Computed values

DFT-r2SCAN predicts that purple plague in Fm-3m (fluorite-type structure, in shear on (001) along [110], other stresses relaxed) (remark: past the first instability in r2SCAN) has a true (Cauchy) shear stress when sheared by 14% of 7.92 GPa, a true (Cauchy) shear stress when sheared by 17.5% of 9.78 GPa, a true (Cauchy) shear stress when sheared by 21% of 11.6 GPa, a true (Cauchy) shear stress when sheared by 22.8% of 12.3 GPa, a true (Cauchy) shear stress when sheared by 24.5% of 12.4 GPa and a true (Cauchy) shear stress when sheared by 26.2% of 12.1 GPa.
DFT-r2SCAN gives an O atom (bonded to 2 In and 2 Ga; 3.03 Å from the defect) at interstitial H (charge -1; as a hydroxyl; nearest metals Ga at 2.3 Å, Ga at 2.3 Å, Ga at 2.7 Å, In at 2.8 Å and In at 2.9 Å) in amorphous multicomponent oxide with In, Ga and Zn cations in a mole ratio of 2:3:1 (remark: not checked against measurements; a learned potential made the glass; metals trap two of the electrons, and in HSE06 such forms are almost never as stable as charge +1; without the cell's charged background, about 0.2 eV higher per unit of positive charge; with the core hole its sign may differ) a ΔEB(O 1s, initial state) with respect to the pristine-film O average of 0.25 eV and an initial-state O 1s core-level shift (CLS) from the same atom's binding energy in the pristine structure of -0.06 eV.
DD-PBE0 on HSE06 geometries gives the (Hf(Y) + N(O)) complex in cubic yttrium oxide in Ia-3 (charge +1, spin 1/2, on the Y site with 6 O at a mean 2.28 Å, about C1 symmetry) a total hafnium spin population of -0.02 electrons, a total nitrogen spin population of 0.86 electrons, a total oxygen spin population of 0.13 electrons and a total yttrium spin population of 0.03 electrons.
DFT-HSE06 gives Mg on Hf's site in HfO2 in Pca21 (net spin 1 μB at charge +1 and 0 μB at charge 0, in a metastable form at charge 0) (remark: the same atoms are lower as another defect; such values missed their lab check) an effective phonon frequency ħΩ for charge state +1 in the +1/0 configuration coordinate diagram of 29 meV, a reorganisation energy λ for q = 0, starting at the q = +1 equilibrium geometry of 1.43 eV, a Huang–Rhys factor for lattice relaxation after the charge-state change +1 → 0, evaluated in charge state 0 of 37, an effective phonon frequency ħΩ for charge state 0 in the +1/0 configuration coordinate diagram of 34 meV and a 0 K emission peak width (FWHM) for capture of a CBM electron by the +1 charge state of 0.57 eV.
RPBE ΔSCF on r²SCAN+rVV10 geometries gives a W atom (in C10H24N3W; bonded to 3 N, and to Mo of the surface) of reacted W(NtBu)2(NMe2)2 (split into C10H24N3W (on Mo) and C2H6N (on Mo)) on bare Mo(110) (coverage 0.65 per nm²) (remark: its lab check passed, but had no case like this; its calibration, in a metal, may not carry over; other products may be lower; less sure for a transition metal in a compound) an EB(W 4f7/2) (EF = 0, calibrated to one experimental line) of 31.86 eV.
G0W0@ωB97X-D3(BJ)//ωB97X-D3(BJ) gives gaseous CoCl2(NCMe) (name: (acetonitrile)dichlorocobalt) (remark: not checked against measurements) an ionisation energy of occupied level 13, counted from the highest, degenerate levels grouped of 14.0 eV, an ionisation energy of occupied level 14, counted from the highest, degenerate levels grouped of 14.1 eV, an ionisation energy of occupied level 15, counted from the highest, degenerate levels grouped of 14.3 eV, an ionisation energy of occupied level 16, counted from the highest, degenerate levels grouped of 14.4 eV, an ionisation energy of occupied level 17, counted from the highest, degenerate levels grouped of 14.4 eV and an ionisation energy of occupied level 18, counted from the highest, degenerate levels grouped of 14.6 eV.
HSE06 at r²SCAN's lattice gives N on O's site next to Sc on Zr's site in monoclinic ZrO2 in P21/c (charge +4, at a 3-fold site of O, C1 symmetry, local vibrational mode: the 2nd highest of 2) (remark: its lab check passed, but had no case like this; the structure may be metastable in r2SCAN) a harmonic mode frequency ω (72-site supercell, Brillouin zone sampled at one point) of 984 cm⁻¹.
r²SCAN on HSE06 geometries gives the (La(Hf) + Si(Hf)) complex in zircon-type hafnium silicate (charge -2, spin 1/2, about C1 symmetry, nucleus: O with 1 Si at 1.63 Å and 1 Hf at 2.09 Å, 2.2 Å from the atom with the most spin) (remark: in a test radical the isotropic part was over 25% off the all-electron value) a ¹⁷O isotropic hyperfine coupling constant of -46.8 MHz and an A_dip(¹⁷O) (A∥ = A_iso + 2A_dip) of -8.12 MHz.
DFT-HSE06 predicts that the Pd(Ge) defect in tetragonal germanium dioxide (net spin 0 μB at charge 0 and 1 μB at charge -1) (remark: such values missed their lab check) has an emission FWHM at 0 K for hole capture in charge state -1 of 0.64 eV.
HSE06 (relaxed in HSE06) predicts that V_O containing one H in amorphous In_3Al_1Zn_2O_x (Fermi level at the conduction band minimum, against ½O2 and ½H2) (remark: a learned potential made the glass; not checked against measurements) has a σ(E_f) over sites, q = +1 of 0.61 eV.
DFT-HSE06 gives the Ti(i) defect in luzonite AlGa3As4 (an ordered alloy) (remark: a lower state may be missing; this method missed its lab check on levels) a 300 K emission peak width (FWHM) for capture of a CBM electron by the +2 charge state of 0.20 eV.
LAK on r²SCAN geometries predicts that a Ga atom (bonded to 4 O; 2.77 Å from the defect) at interstitial H (charge +1; as a hydroxyl; nearest metals In at 2.6 Å, In at 2.6 Å, In at 2.8 Å, Ga at 2.8 Å and Ga at 3.0 Å) in a-In-Ga-O (cation ratio In:Ga = 2:1) (remark: such values missed their lab check; a learned potential made the glass) has a C_Q(⁷¹Ga) of -14.4 MHz.
optB88-vdW//rev-vdW-DF2 predicts that NH3* dissociation to NH2* and H* on the Ru(10-15) surface with 1.8 preadsorbed EtCp ligands per nm² (1.69 nm² cell) (remark: not checked against measurements) has a reaction energy relative to isolated adsorbed species, without coadsorbate interactions of -0.69 eV.
harmonic transition-state theory on rev-vdW-DF2 predicts that the reaction Pt(CH2CHCH2)2* → Pt(CH2CHCH2)(CH2CHCH)* + H* on Si-terminated PtSi(011) (axes b < a < c) precovered with 3.8 CH3 per nm² (1.58 nm² cell) (remark: this method missed its lab check on clean surfaces' barriers; the layer rearranges into a higher form than its reference, and a lower one may exist; the barrier may be too high, as the path starts above the reactants' lowest state; the barrier may be too low, as DFT didn't follow the whole path; may be too fast, as any rise to the separated fragments isn't counted) has a log10(kf/s⁻¹) at 200 °C of -0.1, a log10(kf/s⁻¹) at 300 °C of 2.3 and a log10(kf/s⁻¹) at 400 °C of 3.9.
r²SCAN+rVV10 predicts that an I atom (in I3Si; bonded to Si; one of 3 alike) of the adsorbed product of the step N-H* + SiI4 → N-SiI3* + HI on β-Si3N4(0001) with 6.0 NH2 and 6.0 NH per nm² (coverage 0.67 per nm²) (remark: the product may have lower forms) has an interatomic distance between bonded I and Si atoms of 2.48 Å and a z − z(top heavy atom of the adsorbate-free surface) of 2.8 Å.
LAK on r²SCAN geometries predicts that a Ga atom (bonded to 4 O and 1 H; to 4 O without the defect; 1.74 Å from the defect) at interstitial H (charge -1; as H on metal; nearest metals Zn at 1.6 Å, Ga at 1.7 Å, Zn at 3.0 Å, Ga at 3.2 Å and In at 3.3 Å) in amorphous InGaZnO4 (cooled at 3 K/ps) (remark: such values missed their lab check; a learned potential made the glass; usually not the lowest form at this charge; the sign means little, as η is near 1) has a C_Q(⁷¹Ga) of 13.4 MHz.
DFT-r2SCAN predicts that platinum at the coincidence interface joining the (111) face of copper to the tantalum-terminated (0001) face of trigonal Ta2N (substituting for Cu 1.0 Å from the interface plane, one solute atom per 0.72 nm², matched at 13:9 surface cells, rotated by 13.9°, Ta2N strained by -1.2% and -1.2%) (remark: not checked against measurements; an idealized interface, with no sites tried inside the Ta2N) has a dopant or impurity segregation energy, bulk Cu substitutional site as zero (negative if trapped) of -0.33 eV.
HSE06 on r²SCAN+rVV10 geometries predicts that zinc blende Al0.75Sc0.25N with Si on 4.17% of the cation sites and C on 4.17% of the anion sites (stress-free, one quasi-random Al34Sc12Si2C2N46 cell) (remark: not checked against measurements) has a valence band offset relative to the wurtzite phase (anion-aligned) of 0.02 eV and a conduction band minimum relative to that of the wurtzite phase, anion-aligned of -0.75 eV.
ωB97M(2)//PBE0-D3(BJ) predicts that the gas-phase reaction CH3C(CH3)NCHCH2 → CH3C(CH2)NCHCH2 + H (remark: not checked against measurements) has a reaction enthalpy ΔrH at T = 298 K of 363.2 kJ/mol.
r²SCAN+rVV10 predicts that the reaction I* + H* → HI(g) (recombinative desorption) at two neighbouring top atoms (Ge-I and Ge-H) on H-terminated Si(111) except at the reaction site (1.15 nm² cell) has a ZPE correction to the reaction energy, with separated products as the final state of -0.08 eV.
DFT-HSE06 gives Si-site C near the boundary between SiO2 and polar-face 4H-SiC (5.2 Å into the amorphous SiO2 from interface 2, the C face, (000-1), of 4H-SiC against SiO2, at a site bonded to 4 O, Fermi level at the VBM of 4H-SiC, against graphite and Si) (remark: one site in one model; not checked against measurements) an E_f (q = +1) of 7.82 eV, an E_f (q = 0) of 7.54 eV and an E_f (q = -1) of 12.93 eV.
LAK on r²SCAN geometries predicts that an O atom (bonded to 1 In and 3 Zn; 3.32 Å from the defect) at an O vacancy holding one H (charge +1; as H on metal; the missing O was bonded to 2 In and 2 Zn; nearest metals Zn at 1.8 Å, In at 2.2 Å, In at 2.2 Å, Zn at 2.9 Å and Zn at 3.5 Å) in amorphous multicomponent oxide with In, Ga and Zn cations in a mole ratio of 5:1:3 (remark: such values missed their lab check; a learned potential made the glass) has a C_Q(¹⁷O) of -0.65 MHz.
TASK on r²SCAN geometries predicts that GaP (F-43m) with a substitutional silicon concentration of 1.5×10²¹ cm⁻³ (6.25% of the gallium sublattice) (periodic array of neutral dopants, at the undoped r2SCAN lattice, no spin-orbit coupling) (remark: the same calculation in HSE06 missed its lab check) has a rigid-band conductivity effective mass of the pure host at the same free-electron density of 0.399 m_e and a rigid-band unscreened plasma energy of the pristine host at equal electron density of 2.31 eV.
LAK on r²SCAN geometries predicts that a Zn atom (bonded to 4 O at 1.90 to 2.19 Å) in a-In-Zn-O (cation ratio In:Zn = 5:1) (defect-free, quenched sample 7) (remark: such values missed their lab check; a learned potential made the glass) has a ⁶⁷Zn quadrupolar coupling constant C_Q of 29.7 MHz.
harmonic transition-state theory on rev-vdW-DF2 predicts that the reaction Sc(Me-amd)Cp2* → ScCp2* + Me-amd* on Al/Sc-terminated Al3Sc(111) precovered with 2.0 Me-amd per nm² (2.03 nm² cell, Me-amd: N,N'-dimethylacetamidinate) (remark: this method missed its lab check on clean surfaces' barriers; may be too fast, as any rise to the separated fragments isn't counted) has a log10(kf/s⁻¹) at 200 °C of -17.1, a log10(kf/s⁻¹) at 300 °C of -12.5, a log10(kf/s⁻¹) at 400 °C of -9.3 and a log10 of the reactive sticking coefficient at 300 °C, neglecting site blocking by the layer of -24.4.
DD-PBE0 on HSE06 geometries predicts that the Sc(Al) defect in α-alumina (charge +1, spin 1/2, about C1 symmetry, nucleus: Al with 6 O at 1.84 to 1.97 Å, 1.92 Å from the atom with the most spin) (remark: the sign means little, as η is near 1) has a ²⁷Al CQ of 2.93 MHz.
DFT-r2SCAN predicts that the (Si(Ga) + Zn(Ga)) complex in gallium arsenide (charge 0, atom: Si with 4 As at 2.37 to 2.40 Å, part of the defect) has a net Bader charge on Si in the ground state of 1.17 e.
HSE06 on r²SCAN geometries predicts that a Zn atom (bonded to 3 O; to 4 O without the defect; 1.72 Å from the defect) at an O vacancy with one H 2.9 Å away (charge -1; as H on metal; the missing O was bonded to 1 Ga and 3 Zn; the metals nearest to the vacant site are Zn at 1.7 Å, Ga at 1.7 Å, Zn at 1.7 Å, Zn at 2.6 Å and Zn at 2.9 Å) in amorphous multicomponent oxide with In, Ga and Zn cations in a mole ratio of 1:3:6 (remark: such values missed their lab check; a learned potential made the glass; metals trap two of the electrons, and in HSE06 such forms are almost never as stable as charge +1) has a ⁶⁷Zn quadrupolar coupling constant C_Q of 14.5 MHz.
BEEF-vdW on rev-vdW-DF2 geometries predicts that an ordered monolayer of the aminosilane C10H17NSi (O-H* + R-SiMe2(NMe2) → O-SiMe2R* + HNMe2, R = phenyl) on hydroxylated wurtzite ZnO(0001), with 5.6 bridging OH per nm² (2.77 molecules per nm², 2 per cell) (remark: not checked against measurements; the polar slab has an unscreened field; includes a rearrangement of the surface) has a ΔE_rxn per molecule (vs uncoated surface + gas, negative if favourable) of -0.85 eV.
optB86b-vdW gives a 5-layer stack of H-MoTe2 in AbA BcB AbA BcB CaC stacking (sites lettered from the bottom, anions in capitals) (remark: not checked against measurements; sensitive to the choice of valence shells) an Eb per interface of 24.93 meV/Å^2.
transition-state theory with Eckart tunneling on PW6B95-D3(BJ)//ωB97X-D3(BJ) gives the gas-phase abstraction Rh(EtCp)(cod) + H → Rh(cyclo[CH2CH2CHCHCH2CHCHCH])(EtCp) + H2 (cod: 1,5-cyclooctadiene) (remark: not checked against measurements) a log10 of the high-pressure-limit rate constant (cm³ molecule⁻¹ s⁻¹) at 100 °C of -11.5, a log10 of the high-pressure-limit rate constant (cm³ molecule⁻¹ s⁻¹) at 200 °C of -11.3, a log10 of the high-pressure-limit rate constant (cm³ molecule⁻¹ s⁻¹) at 300 °C of -11.2 and a log10 of the high-pressure-limit rate constant (cm³ molecule⁻¹ s⁻¹) at 400 °C of -11.1.
dielectric-dependent range-separated hybrid r²SCAN predicts that free-standing ML h-BN containing the Si_B–H adatom complex (remark: the conduction band edge is a weakly bound state; a charge is only barely stable; such values missed their lab check) has a (0/+1) thermodynamic transition level below the conduction band edge of 7.67 eV.